Computed values

the NC–Si–Si(NH)–CH3 surface dimer under −0.8% strain was studied in r2SCAN ΔSCF with a full core hole, where its Si 2p shift of the right atom equals 0.52 eV. a surface with H3CO–Si(O)(O)–Si–F dimers under −1% strain was studied in r2SCAN ΔSCF with a full core hole, where its Si 2p shift of the right atom equals 1.16 eV.